Computed values

Crystal; Symmetry; System; Method; Remark; Result
the reaction H2O* → OH* + H* on N-terminated ε-TaN(10-11); -; -; optB88-vdW//rev-vdW-DF2; not checked against measurements; reaction energy relative to isolated adsorbed species, without coadsorbate interactions -1.86 eV
amorphous InGaZnO4 (cooled at 270 K/ps); -; "O atom (bonded to 2 Ga and 2 Zn; to 2 Ga and 1 Zn without the defect; 2.56 Å from the defect) at an O vacancy holding one H (charge +1; as H on metal; the missing O was bonded to 1 In and 2 Ga; nearest metals Ga at 1.8 Å, Ga at 2.0 Å, In at 2.5 Å, In at 3.2 Å and Zn at 3.2 Å)"; LAK on r²SCAN geometries; "such values missed their lab check; a learned potential made the glass; includes a lasting rearrangement of the glass"; ¹⁷O quadrupole coupling constant (C_Q) 3.80 MHz
amorphous In-Ga-Zn-O (In:Ga:Zn = 3:2:1); -; "In atom (bonded to 5 O; 3.94 Å from the defect) at interstitial H (charge +1; as a hydroxyl; nearest metals Zn at 2.4 Å, Ga at 2.5 Å, In at 2.6 Å, In at 2.9 Å and Ga at 3.0 Å)"; LAK on r²SCAN geometries; "such values missed their lab check, which had only other elements; a learned potential made the glass"; C_Q(¹¹⁵In) 264 MHz
disilicon dinitride oxide (Si2N2O); Cmc2_1, orthorhombic; Si vacancy defect complexed with F at the O position (VSi–FO), charge -2, spin 1/2, about C1 symmetry, nucleus: N with 2 Si at 1.68 Å, with the most spin; DD-PBE0 on HSE06 geometries; -; "isotropic hyperfine parameter A_iso of ¹⁴N 54.5 MHz; axial part b of the ¹⁴N hyperfine interaction (A∥ = a_iso + 2b) 37.7 MHz; quadrupolar coupling constant C_Q for nitrogen-14 5.34 MHz; net spin within the atom's Voronoi cell 0.809 electrons"
amorphous In-Zn mixed oxide with a molar In-to-Zn ratio of 1:5; -; "O atom (bonded to 1 In and 2 Zn; 3.60 Å from the defect) at interstitial H (charge -1; as H on metal; nearest metals Zn at 1.6 Å, In at 2.1 Å, Zn at 2.6 Å, Zn at 3.2 Å and Zn at 3.2 Å)"; r2SCAN meta-GGA; "not checked against measurements; a learned potential made the glass; usually not the lowest form at this charge; without the cell's charged background, about 0.2 eV higher per unit of positive charge; with the core hole its sign may differ"; "initial-state oxygen 1s core-electron binding energy minus its mean value in the film without defects -0.47 eV; initial-state oxygen 1s core-electron binding energy minus that of the same atom without the defect -0.19 eV"
In4AsP3; P-43m, cubic; Ta interstitial defect (Ta_i), alloy with ordered site occupancies; r²SCAN+rVV10 with HSE06 band edges; a lower state may be missing; q_min (lowest stable charge state) 0.00 e
α-cristobalite SiO2(101) with 4.9 single Si-OH groups per nm²; -; "reaction La-O-H* + Hf(NMe2)4 → La-O-Hf(NMe2)3* + HNMe2 (next cycle's ligand exchange; following O-H* + LaCp3 → O-La(C5H5)2* + CpH and then O-La(C5H5)2* + H2O → O-La(C5H5)(OH)* + CpH and then O-La(C5H5)(OH)* + H2O → O-La(OH)2* + CpH; the grafted La is bonded to two O and two OH of the surface), surface cell area 1.63 nm²"; r²SCAN+rVV10; -; "TS distance between the H and N atoms that become bonded 1.41 Å; TS distance between the Hf and O atoms that become bonded 2.10 Å; transition-state interatomic distance of the O–H bond broken in the reaction 1.15 Å; transition-state interatomic distance of the Hf–N bond broken in the reaction 2.22 Å; lower bound on ν‡ (imaginary mode, absolute value) 965 cm⁻¹"
H-covered AlN(000-1); -; reaction InCH3(g) → InCH3* (adsorption of a growth species), H on three top atoms in four, 1.00 nm² cell; RPBE//r²SCAN+rVV10; not checked against measurements; adsorption energy (negative if bound) -0.36 eV